{"compound": "gas-phase dissociative electron attachment e⁻ + InMe2(AsH3) → InMe(AsH3) + CH3⁻", "method": "r2SCAN-D4//ωB97X-D3(BJ)", "remark": "not checked against measurements", "thermodynamic threshold (T = 0 K) [eV]": 1.27}
{"compound": "gas-phase dissociative electron attachment e⁻ + acac → CH3CCHC(O)CH3 + O⁻", "system": "parent molecule: the neutral radical of the acetylacetonato ligand", "method": "r2SCAN-D4//ωB97X-D3(BJ)", "remark": "not checked against measurements", "thermodynamic threshold (T = 0 K) [eV]": 3.98}
{"compound": "electron-attachment-induced fragmentation of vapor-phase CF₃I into CF₃⁻ and neutral I", "method": "PBE0-D3(BJ)//ωB97X-D3(BJ)", "remark": "not checked against measurements", "thermodynamic threshold (T = 0 K) [eV]": 0.72}
{"compound": "gas-phase dissociative electron attachment e⁻ + SiI(OMe) → Si(OMe) + I⁻", "method": "r2SCAN-D4//ωB97X-D3(BJ)", "remark": "not checked against measurements", "thermodynamic threshold (T = 0 K) [eV]": 0.16}
{"compound": "gas-phase dissociative ionization e⁻ + AlCl3(NHMe2) → AlCl2(NHMe2)⁺ + Cl + 2 e⁻", "method": "r2SCAN-D4//ωB97X-D3(BJ)", "remark": "not checked against measurements", "thermodynamic threshold (T = 0 K) [eV]": 11.26}
{"compound": "gas-phase ion-pair formation e⁻ + Sb2 → Sb⁺ + Sb⁻ + e⁻", "system": "parent molecule: diantimony", "method": "CCSD(T)//ωB97X-D3(BJ)", "remark": "not checked against measurements; an atom's spin-orbit lowering may be too small", "thermodynamic threshold (T = 0 K) [eV]": 10.33}
{"compound": "gas-phase dissociative ionization e⁻ + GaH(OMe) → Ga(OMe)⁺ + H + 2 e⁻", "method": "PBE0-D3(BJ)//ωB97X-D3(BJ)", "remark": "not checked against measurements", "thermodynamic threshold (T = 0 K) [eV]": 9.89}
{"compound": "electron-attachment-induced fragmentation of vapor-phase HfH₂ into HfH⁻ and neutral H", "method": "PBE0-D3(BJ)//ωB97X-D3(BJ)", "remark": "not checked against measurements", "thermodynamic threshold (T = 0 K) [eV]": 2.46}
{"compound": "gas-phase dissociative ionization e⁻ + (SiMeCl2)2 → CH3SiClSiCl2CH3 + Cl⁺ + 2 e⁻", "system": "parent molecule: 1,1,2,2-tetrachloro-1,2-dimethyldisilane", "method": "r2SCAN-D4//ωB97X-D3(BJ)", "remark": "not checked against measurements", "thermodynamic threshold (T = 0 K) [eV]": 17.64}
{"compound": "gas-phase dissociative ionization e⁻ + GeHEt → GeH + C2H5⁺ + 2 e⁻", "method": "PBE0-D3(BJ)//ωB97X-D3(BJ)", "remark": "not checked against measurements", "thermodynamic threshold (T = 0 K) [eV]": 10.63}
{"compound": "appearance of F⁺ from gaseous RuF₂(CO)₄ under electron impact (co-products: RuF(CO)₄ + 2 e⁻)", "method": "PBE0-D3(BJ)//ωB97X-D3(BJ)", "remark": "not checked against measurements", "thermodynamic threshold (T = 0 K) [eV]": 21.18}
{"compound": "the gas-phase dissociative ionization e⁻ + WCp2H2 → WCp2H + H⁺ + 2 e⁻", "method": "PBE0-D3(BJ)//ωB97X-D3(BJ)", "remark": "not checked against measurements", "thermodynamic threshold (T = 0 K) [eV]": 16.65}
{"compound": "electron-attachment-induced cleavage of vapor-phase BCl₂(NSi₂H₆) into neutral BCl(NSi₂H₆) and the atomic chlorine anion", "method": "r2SCAN-D4//ωB97X-D3(BJ)", "remark": "not checked against measurements", "thermodynamic threshold (T = 0 K) [eV]": 1.40}
{"compound": "the gas-phase dissociative electron attachment e⁻ + VOF → VO + F⁻", "method": "PBE0-D3(BJ)//ωB97X-D3(BJ)", "remark": "not checked against measurements", "thermodynamic threshold (T = 0 K) [eV]": 2.25}
{"compound": "the gas-phase dissociative ionization e⁻ + SnHMe → SnMe + H⁺ + 2 e⁻", "method": "B2GP-PLYP-D3(BJ)//ωB97X-D3(BJ)", "remark": "not checked against measurements", "thermodynamic threshold (T = 0 K) [eV]": 16.08}
{"compound": "the gas-phase ion-pair formation e⁻ + In(CH2tBu)Cl2 → In(CH2tBu)Cl⁺ + Cl⁻ + e⁻", "method": "PBE0-D3(BJ)//ωB97X-D3(BJ)", "remark": "not checked against measurements", "thermodynamic threshold (T = 0 K) [eV]": 6.89}
{"compound": "neutral loss of SiH₃ on electron ionization of gaseous SiH₃SiH (products: SiH⁺ + SiH₃ + 2 e⁻)", "method": "ωB97M-V//ωB97X-D3(BJ)", "remark": "not checked against measurements", "thermodynamic threshold (T = 0 K) [eV]": 10.41}
{"compound": "gas-phase ion-pair formation e⁻ + SiMe3(SH) → SiMe2(SH)⁺ + CH3⁻ + e⁻", "method": "r2SCAN-D4//ωB97X-D3(BJ)", "remark": "not checked against measurements", "thermodynamic threshold (T = 0 K) [eV]": 10.04}
{"compound": "gas-phase dissociative electron attachment e⁻ + Ta(NtBu)H2 → TaH2 + NtBu⁻", "method": "PBE0-D3(BJ)//ωB97X-D3(BJ)", "remark": "not checked against measurements; a ground state's spin is unsure", "thermodynamic threshold (T = 0 K) [eV]": 6.03}
{"compound": "neutral loss of OH on electron ionization of gaseous CuCl(OH) (products: CuCl⁺ + OH + 2 e⁻)", "method": "ωB97M-V//ωB97X-D3(BJ)", "remark": "not checked against measurements", "thermodynamic threshold (T = 0 K) [eV]": 12.50}
{"compound": "electron-attachment-induced fragmentation of vapor-phase SeF₅ into SeF₄⁻ and neutral F", "method": "CCSD(T)//ωB97X-D3(BJ)", "remark": "not checked against measurements", "thermodynamic threshold (T = 0 K) [eV]": -0.90}
{"compound": "gas-phase ion-pair formation e⁻ + FeCp(CO) → Fe(CO)⁺ + Cp⁻ + e⁻", "method": "PBE0-D3(BJ)//ωB97X-D3(BJ)", "remark": "not checked against measurements", "thermodynamic threshold (T = 0 K) [eV]": 8.91}
{"compound": "gas-phase ion-pair formation e⁻ + SnCl3(NHMe) → SnCl3⁻ + NHMe⁺ (rearranged) + e⁻", "method": "PBE0-D3(BJ)//ωB97X-D3(BJ)", "remark": "not checked against measurements", "thermodynamic threshold (T = 0 K) [eV]": 4.68}
{"compound": "gas-phase electron-impact dissociative ionization e + HfHCl₂ → HfCl₂⁺ + H + 2e", "method": "r2SCAN-D4//ωB97X-D3(BJ)", "remark": "not checked against measurements", "thermodynamic threshold (T = 0 K) [eV]": 10.50}